one additional B atom incorporated in an amorphous Ti42Si8N50 matrix, in one cell, at the highest saddle of the easiest endless path, with nearby atoms N 1.39, Si 1.90, Si 2.14, Ti 2.15 Å away, without zero-point energy
functional: r²SCAN
remark: not checked against measurements; the glass itself settled at a site, which makes this unsure; a cell of the glass isn't fully settled; the settled glass's own saddles weren't calculated, which makes the barrier unsure; for H in metallic glasses such barriers are mostly above the measured ones; a learned potential made the glass
diffusion barrier: 3.10 eV